When the reaction Si-N + NH3 → Si-NH2 + H-N of one molecule with one Si-N bond in non-crystalline Hf$_{2}$Si$_{2}$O$_{5}$N$_{2}$ (one representative 1.7 Å bond, attacked Si coordinated by 2 O and 2 N, leaving N by 3 Si at 122° and 123° to that bond) is calculated with r²SCAN+rVV10 (remark: barely checked against measurements; a learned potential made the glass; probably about 0.2 eV too low, to judge by coupled cluster on molecules; the search is unsure in glasses with a metal; the attacked bond doesn't fully break; a higher saddle may lie on the way), the transition-state energy (relative to the free gas and the empty glass) is 2.03 eV.

We ran rev-vdW-DF2//r²SCAN+rVV10 on the reaction O-[C3H9Si]* + RuCp2 → O-Ru(C5H5)* + [C3H9Si]C5H5 (RuCp2 = bis(cyclopentadienyl)ruthenium) at a full inhibitor layer of (dimethylamino)trimethylsilane (bound by SiMe3(NMe2) + H* → SiC3H9* + C2H7N; 2.8 per nm²), less one molecule per cell, on a-SiO$_{2}$ (4.1 OH/nm²) (1.45 nm² surface unit cell) (remark: not checked against measurements; a higher saddle may lie on the way; an unconfirmed saddle; one patch of a glass that a learned potential made; the slab has a lower form) and found that its transition-state energy (relative to the separated reactants) is 3.31 eV and its activation barrier (from the adsorbed state) is 3.95 eV.

When the reaction Hf(MeCp)2Me(OMe) → C14H19HfO* + H* (by C-H scission; Hf(MeCp)2Me(OMe) = methoxo(methyl)bis(methylcyclopentadienyl)hafnium) at a full inhibitor layer of ethanol (bound by EtOH → C2H5O* + ½ H2; 6.7 per nm²) on bare W(110) (1.48 nm² cell) is calculated with r²SCAN+rVV10 (remark: not checked against measurements; an unconfirmed saddle; its electronic state is in doubt; the inhibitors move aside, over an unknown barrier), the transition-state energy (relative to the separated reactants) is 2.05 eV, the activation barrier (from the adsorbed state) is 2.76 eV and the shift of the transition-state energy by the inhibitor (inhibited less uninhibited surface, each at its best site) is 4.99 eV.

We ran rev-vdW-DF2 on r²SCAN+rVV10 geometries on the reaction Si-H + HCl → Si-Cl + H2 of one molecule with one Si-H bond in hydrogenated amorphous SiC with 42 atomic percent hydrogen (simulated as Si$_{40}$C$_{44}$H$_{60}$) (averaged over 3 representative bonds) (remark: barely checked against measurements; the glass is a bond-switching model; probably about 0.2 eV too low, to judge by coupled cluster on molecules) and found that its transition-state energy (relative to the free gas and the empty glass) is 1.62 eV and its activation barrier (from the molecule's lowest state beside the bond) is 1.43 eV.

When the reaction [C5H7O2]* + Mo(cht)(CO)3 → [C5H7O2]Mo(cht)(CO)2* + CO (Mo(cht)(CO)3 = tricarbonyl(cycloheptatriene)molybdenum) at a full inhibitor layer of acetylacetone (enol) (bound by Hacac + NH2* → C5H7O2* + NH3; 3.4 per nm²) on amorphous Si$_{3}$N$_{4}$ film surface with NH$_{2}$ and NH site densities of 4.3 and 4.3 nm⁻², respectively (1.16 nm² surface unit cell) is calculated with rev-vdW-DF2//r²SCAN+rVV10 (remark: not checked against measurements; an unconfirmed saddle; its edge-sharing tetrahedra may be unusually reactive; one patch of a glass that a learned potential made; the slab has a lower form), the transition-state energy (relative to the separated reactants) is 0.80 eV and the activation barrier (from the adsorbed state) is 1.37 eV.

When the reaction HfCl4 → HfCl3* + Cl* at a full inhibitor layer of CF3COOH (bound by CF3COOH → C2O2F3* + ½ H2; 6.1 per nm²), less one molecule per cell, on bare Cu(111) (1.48 nm² cell) is calculated with optB88-vdW//r²SCAN+rVV10 (remark: not checked against measurements; the inhibitors move aside, over an unknown barrier; the top may be a constrained point on the way into the layer), the transition-state energy (relative to the separated reactants) is -0.26 eV and the shift of the transition-state energy by the inhibitor (inhibited less uninhibited surface, each at its best site) is 0.44 eV.

We ran r²SCAN+rVV10 on the reaction O-H* + Hf(NMe2)4 → O-Hf(NMe2)3* + HNMe2 (Hf(NMe2)4 = tetrakis(dimethylamido)hafnium) at a full inhibitor layer of (dimethylamino)trimethylsilane (bound by SiMe3(NMe2) + H* → SiC3H9* + C2H7N; 2.5 per nm²), less one molecule per cell, on a-HfO$_{2}$ (6.7 OH/nm²) (1.19 nm² surface unit cell) (remark: not checked against measurements; from a constrained structure, not a true saddle; one patch of a glass that a learned potential made) and found that its transition-state energy (relative to the separated reactants) is -1.21 eV and its shift of the transition-state energy by the inhibitor (inhibited less uninhibited surface, each at its best site) is 0.85 eV.

We ran r²SCAN on r²SCAN+rVV10 geometries on the reaction Si-N + NH3 → Si-NH2 + H-N of one molecule with one Si-N bond in hydrogenated amorphous silicon nitride (SiN:H) with 20% H (modelled as Si44N62H26) (mean over 3 typical bonds) (remark: barely checked against measurements; the glass is a bond-switching model; probably about 0.2 eV too low, to judge by coupled cluster on molecules; at some sites the attacked bond doesn't fully break) and found that its transition-state energy (relative to the free gas and the empty glass) is 3.64 eV and its activation barrier (from the molecule's lowest state beside the bond) is 3.19 eV.

When the reaction HfCp(NMe2)3 → C11H22HfN3* + H* (by C-H scission; HfCp(NMe2)3 = (cyclopentadienyl)tris(dimethylamido)hafnium) at a full inhibitor layer of trimethoxy(propyl)silane (bound by Si(nPr)(OMe)3 → SiC6H15O3* + ½ H2; 1.9 per nm²) on clean (0001) facet of Ru (1.57 nm² surface unit cell) is calculated with optB88-vdW//r²SCAN+rVV10 (remark: not checked against measurements; an unconfirmed saddle; the inhibitors move aside, over an unknown barrier), the transition-state energy (relative to the separated reactants) is 0.92 eV, the activation barrier (from the adsorbed state) is 1.90 eV and the shift of the transition-state energy by the inhibitor (inhibited less uninhibited surface, each at its best site) is 3.10 eV.

When the reaction Si-O + HF → Si-F + H-O of one molecule with one Si-O bond in SiO$_{2}$ glass with six Si atoms per OH group (represented by Si$_{36}$O$_{75}$H$_{6}$) (one typical bond, r = 1.61 Å, θ(Si–O–Si) = 156°, nearest neighbors of attacked Si: 4 O, of leaving O: 2 Si) is calculated with r²SCAN on r²SCAN+rVV10 geometries (remark: barely checked against measurements; the glass is a bond-switching model; probably about 0.2 eV too low, to judge by coupled cluster on molecules; the attacked bond doesn't fully break), the transition-state energy (relative to the free gas and the empty glass) is 1.17 eV and the activation barrier (from the molecule's lowest state beside the bond) is 1.25 eV.

We ran optB88-vdW//r²SCAN+rVV10 on the reaction O-[C3H9Si]* + Hf(NMe2)4 → O-Hf(NMe2)3* + [C3H9Si]NMe2 (Hf(NMe2)4 = tetrakis(dimethylamido)hafnium) at a full inhibitor layer of (dimethylamino)trimethylsilane (bound by SiMe3(NMe2) + H* → SiC3H9* + C2H7N; 3.0 per nm²), less one molecule per cell, on hydroxylated ZrO$_{2}$($\bar{1}$11) in the monoclinic phase, with 4.5 bridging OH/nm² (1.33 nm² surface unit cell) (remark: not checked against measurements; from a constrained structure, not a true saddle) and found that its transition-state energy (relative to the separated reactants) is 1.00 eV and its activation barrier (from the adsorbed state) is 1.95 eV.

When the reaction MoO2Br2 → MoO2Br* + Br* at a full inhibitor layer of (dimethylamino)trimethylsilane (bound by SiMe3(NMe2) → SiC5H14N* + ½ H2; 2.0 per nm²) on bare Mo(110) (1.54 nm² cell) is calculated with r²SCAN+rVV10 (remark: not checked against measurements; other bonds change too; the inhibitors move aside, over an unknown barrier), the transition-state energy (relative to the separated reactants) is -4.37 eV, the activation barrier (from the adsorbed state) is 0.59 eV and the reaction energy (from the separated reactants to the adsorbed products) is -5.08 eV.